{"compound": "chalcopyrite magnesium germanium arsenide", "system": "V_{As}", "method": "DD-RSH-CAM", "ZPL (e⁻ capture at q = 0) [eV]": 0.94, "Franck-Condon shift d_FC for capture of an electron by a center of charge 0 [eV]": 0.24, "mean phonon energy of the q → q − 1 electron-capture transition with q = 0 [meV]": 21, "S (Huang–Rhys, lower bound) for e⁻ capture at q = 0": 11.0, "classical barrier for nonradiative electron capture in the 0 charge state [eV]": 0.53, "luminescence band maximum for radiative capture of an electron by the defect with charge 0 [eV]": 0.71}
{"compound": "K₂S₃ (potassium trisulfide)", "space_group": "Cmc2₁", "system": "(0 1 0)-oriented surface, outermost layer K, subsurface K and 2 S, from the bulk band edges", "method": "HSE06", "VBM depth below vacuum [eV]": 3.68}
{"compound": "(0 1 0)-oriented Ba₂Cu₂HfSe₅ surface", "space_group": "C2/m", "system": "outermost layer Ba₂Cu₂HfSe₅, subsurface Ba₂Cu₂HfSe₅", "method": "r2SCAN+rVV10", "tensile surface stress τ averaged over in-plane directions [N/m]": 0.2}
{"compound": "Mg₂C (dimagnesium carbide)", "space_group": "Fm3̄m", "system": "Ni_{Mg}, at the chemical potential limit most favorable to the defect", "method": "r2SCAN with HSE06 band edges", "remark": "further charges may be stable", "formation energy at the VBM for charge state +4 [eV]": 1.58, "formation energy at the VBM for charge state +3 [eV]": 0.95, "formation energy at the VBM for charge state +2 [eV]": 1.05, "formation energy at the VBM for charge state +1 [eV]": 1.57, "formation energy at the VBM for charge state 0 [eV]": 2.05, "formation energy at the VBM for charge state -1 [eV]": 2.74}
{"compound": "cubic scandia", "space_group": "Ia3̄", "system": "Cᵢ", "method": "r2SCAN with HSE06 band edges", "remark": "further charges may be stable", "N_unpaired (q = +4)": 0.00, "N_unpaired (q = +2)": 0.00, "N_unpaired (q = +1)": 1, "N_unpaired (q = 0)": 0.00}
{"compound": "Cu₂Mg₀.₂₅Mn₀.₇₅SiSe₄", "space_group": "Pmn2₁", "system": "random solid solution", "method": "r2SCAN", "heat of mixing [meV/atom]": 0.1, "solid-solution interaction parameter W [eV per shared site]": 0.006, "net spin magnetization [μ_B/atom]": 0.00, "volumetric mass density [g/cm^3]": 4.95, "V/V_Vegard − 1 [%]": -0.1}
{"compound": "zircon (ZrSiO₄)", "system": "(Y_{Zr} + La_{Zr}) complex", "method": "HSE06", "remark": "a lower state of La_Zr–Y_Zr(+1) may be missing", "association energy for La_{Zr}¹⁺ + Y_{Zr}⁰ → (La_{Zr}-Y_{Zr})¹⁺ (energy cost of separating the pair) [eV]": 0.26}
{"compound": "CdSO₄ (cadmium sulphate)", "space_group": "Cmcm", "system": "(1 1 2)-oriented surface, outermost layer O, subsurface O and O", "method": "r2SCAN", "Δz of surface O (positive away from the slab center) [Å]": 0.14}
{"compound": "(TaₓTi₁₋ₓ)₂AlC (x = 0.75)", "space_group": "P6₃/mmc", "system": "random solid solution", "method": "r2SCAN", "average Ta–C bond length [Å]": 2.17, "average Ti–C bond length [Å]": 2.13}
{"compound": "(1 0 2)-oriented monoclinic lanthanum oxyorthosilicate surface", "system": "outermost layer 2 O, subsurface O", "method": "r2SCAN", "occupied surface-state energy relative to the VBM [eV]": 0.56, "onset of empty surface states below the bulk CB edge [eV]": 0.14, "tensile surface stress τ averaged over in-plane directions [N/m]": 0.3}
{"compound": "(3 1 0)-oriented Sc₅Te₄ surface", "space_group": "I4/m", "system": "outermost layer Te, subsurface Sc, Te and Sc", "method": "r2SCAN+rVV10", "surface energy γ [J/m²]": 0.64}
{"compound": "Mg₂HfO₄", "space_group": "C2/m", "system": "Li_{Mg}", "method": "r2SCAN with HSE06 band edges", "remark": "further charges may be stable", "PL FWHM (300 K, electron capture, initial charge 0) [eV]": 0.72}